At the r2SCAN level, intermetallic CrIr2Zn [P4/mmm] shows a density of states N(E) averaged over approximately EF ± 0.2 eV of 0.643 states/eV per atom, an average electron speed at the Fermi level of 5.103 10⁵ m/s, a shear modulus (VRH average) of 129.3 GPa, an E_VRH of 332.1 GPa, an elastic modulus C11 of 516.7 GPa and an elastic modulus C12 of 105.5 GPa. At the HSE06 level, Sr3Ga2O6 (strontium gallium oxide) [I4/mmm] shows a computed band gap of 2.80 eV. According to SCAN, MgLi2SiTe4 [I-42m] has an atomic volume of 30.2 Å^3/atom. At the r²SCAN+rVV10 level, GeSb6S10 [R-3m] (-3% biaxial strain parallel to (0001)) shows an atomic volume of 23.0 Å^3/atom.